Computed values

- 4H-CSi, Ir_i, M_tot = 1 μ_B at q = +2, M_tot = 0 μ_B at q = +1, metastable state at q = +1: DD-r2SCAN + one-dimensional multiphonon theory with HSE06 coupling (remark: one charge is never the lowest (negative U); a lower electronic state was found; such values missed their lab check badly, and real capture can be far faster) direct nonradiative multiphonon hole capture cross section at T = 300 K, initial charge state +1 1.3e-21 cm²
- baddeleyite-type HfO2, As_O, at the O site with 3 Hf neighbors (average distance 2.08 Å), spin moment 0 μB in the +3 charge state and 1 μB in the +2 charge state, with the +3 charge state in a metastable structure: HSE06 + one-dimensional multiphonon theory (remark: it has rearranged away from the named sites; one charge is never the lowest (negative U); other routes probably dominate; depends on where the coupling is taken; such values missed their lab check badly, and real capture can be far faster) direct non-radiative multiphonon capture cross-section for electrons at 300 K, defect initially in charge state +3 2e-18 cm², direct non-radiative multiphonon capture cross-section for electrons at 150 K, defect initially in charge state +3 1.5e-18 cm², direct non-radiative multiphonon capture cross-section for electrons at 450 K, defect initially in charge state +3 4.7e-18 cm², direct multiphonon rate coefficient for electron capture at T = 300 K into the defect with initial charge q = +3 1.9e-11 cm³/s, apparent activation energy for thermally activated electron capture, from σ_n(T) near 300 K, capture at charge +3 0.04 eV